compound & symmetry & case & method & remark & result \\
\hline
clean TiN(100) surface & - & ordered monolayer of the alcohol C4H10O (R-OH → RO* + ½ H2, R = butyl), coverage 4.48 molecules nm⁻², 2 per surface cell & r2SCAN+rVV10 on rev-vdW-DF2 geometries & not checked against measurements & monolayer formation energy per molecule from the uncoated substrate and the vapor (negative values favorable) -1.75 eV; φ (uncoated substrate) 2.79 eV \\
the reaction Rh(hfac)(CO)2* → Rh(CO)2* + hfac* on Rh(111) precovered with 2.5 I per nm² & - & 1.57 nm² cell, hfac: hexafluoroacetylacetonate & RPBE//rev-vdW-DF2 & this method puts whole depositions too far uphill; a ligand is bound by another atom than usual & Δ_rE for separately adsorbed species -0.18 eV \\
amorphous Ga-Zn-O with Ga:Zn = 2:1 & - & O atom (neighbours Ga at 1.82 Å (which has 4 O), Ga at 1.91 Å (4 O), Ga at 1.92 Å (4 O); 1.72 Å from the defect) at an O vacancy (charge +2; the missing O was bonded to 2 Ga and 1 Zn; nearest metals Ga at 1.8 Å, Zn at 2.3 Å, Ga at 2.4 Å, Ga at 3.1 Å and Ga at 3.1 Å) & r2SCAN ΔSCF & not checked against measurements; a learned potential made the glass; without the cell's charged background, about 0.2 eV higher per unit of positive charge & ΔBE(O 1s) relative to the O mean in the defect-free film 0.93 eV \\
gas-phase reaction Ru(acac)2(CO) + SiH3OH → RuH(OSiH3)(acac)2(CO) & - & second reactant: a molecular model of a lone silanol, in its smallest model; surface modeled: silica; acac: acetylacetonate & ωB97X-D3(BJ) & - & molar activation entropy from infinitely separated reactants along the singlet reaction path at 1 bar and 298 K -185.5 J/(mol K); vibrational zero-point component of Δ‡H on the singlet PES referenced to the separated reactants -1.5 kJ mol⁻¹ \\
clean InP(110) & - & reaction WF6 → WF5* + F* (dissociative adsorption), A = 1.47 nm² per surface cell & HSE06-D3(BJ)//r2SCAN+rVV10 & not checked against measurements & E_ads before reaction (negative = bound) -0.86 eV; reaction energy relative to the separated reactants -0.49 eV \\
otherwise clean AlN(101̄0) surface & - & reaction H2(g) + C2H5* → H* + C2H6(g) (exchange with a surface group; the molecule's H atom bonds to the surface group's C atom, and the rest of the molecule stays on the surface) at a surface Al atom, H adsorbed on a neighbouring N atom, 1.23 nm² slab cell & HSE06-D3(BJ)//r2SCAN+rVV10 & not checked against measurements & E_a (relative to the adsorbed state) 0.93 eV; apparent activation energy (TS relative to the separated reactants) 0.60 eV; E_b,rev referenced to the adsorbed products 1.22 eV \\
HfAl₃ & #139 & substrate-free layer, 0.7 nm thick, parallel to the (112) plane, D022 structure, 3 atomic planes, 300 K, transport direction [111̄] & PBEsol on rescaled r2SCAN geometries & not checked against measurements & ballistic conductance per unit width at E − E_F = -0.2 eV 3.98 G₀/nm; ballistic conductance per unit width at E − E_F = -0.1 eV 4.25 G₀/nm; ballistic conductance per unit width at E − E_F = +0.1 eV 4.00 G₀/nm; ballistic conductance per unit width at E − E_F = +0.2 eV 4.53 G₀/nm \\
amorphous phase of In-Ga-Zn-O with 3:2:1 cation stoichiometry & - & In atom (bonded to 6 O; 2.56 Å from the defect) at interstitial H (charge -1; as a hydroxyl; nearest metals In at 2.6 Å, In at 2.6 Å, Ga at 2.7 Å, In at 2.7 Å and Ga at 3.0 Å) & HSE06 on r2SCAN geometries & such values missed their lab check, which had only other elements; a learned potential made the glass; it may ionize in a larger cell; metals trap two of the electrons, and in HSE06 such forms are almost never as stable as charge +1 & quadrupole coupling constant C_Q of ¹¹⁵In -146 MHz \\
reaction Ir(MeCp)(chd)* → Ir(chd)* + (MeCp)* on Ir(111) precovered with 5.6 CO per nm² & - & 1.61 nm² cell, chd: 1,3-cyclohexadiene & rev-vdW-DF2 & this method missed its lab check on clean surfaces' barriers; DFT didn't follow the whole path & E_a of the reverse step, with the products adsorbed apart as the reference 3.49 eV \\
β-Si3N4(0001) with 6.0 NH2 and 6.0 NH per nm², after 6.0 exchanges per nm² of NH2 for Cl & - & one impact of a neutral 25 eV Ar atom, incident along the normal, on a line that passes 0.08 Å from H 0.7 Å above the top and 0.49 Å from N 0.1 Å below the top, slab at 0 K & r2SCAN molecular dynamics & one trajectory, not a mean & max. Ar depth relative to the highest host atom (positive below, negative above) -0.19 Å; minimum projectile–Cl separation during the impact 2.40 Å; minimum projectile–H separation during the impact 1.42 Å; minimum projectile–N separation during the impact 1.85 Å; minimum projectile–Si separation during the impact 2.36 Å; maximum Si recoil energy in the slab 1.63 eV \\
hydroxylated α-Al₂O₃(0001) with a bridging OH density of 15.3 nm⁻² & - & band of the bend of OH bonded to two Al (mixed with the Si-O stretch of O bonded to two Al and Si; the 2nd highest in wavenumber of 3 such; one mode per cell) at the reacting site before the step O-SiMe3* + AlMe3 → O-AlMe2* + SiMe4 (earlier: SiMe3(NMe2) binds at O-H and loses NMe2 as HNMe2), in-plane cell area of 1.4 nm² & PBEsol & not checked against measurements; rough, from few k-points & IR band intensity per simulation cell (sum over both field directions parallel to the surface) 350 km/mol \\
amorphous Ga2O3 & - & O atom (bonded to 3 Ga; 3.17 Å from the defect) at interstitial H (charge +1; as a hydroxyl; nearest metals Ga at 2.4 Å, Ga at 2.4 Å, Ga at 2.8 Å, Ga at 3.0 Å and Ga at 3.3 Å) & r2SCAN & not checked against measurements; a learned potential made the glass; without the cell's charged background, about 0.2 eV higher per unit of positive charge; with the core hole its sign may differ & initial-state contribution to the O 1s binding energy shift from the average over O atoms in the defect-free film 0.30 eV; initial-state O 1s core-level shift (CLS) from the same atom's binding energy in the pristine structure 0.21 eV \\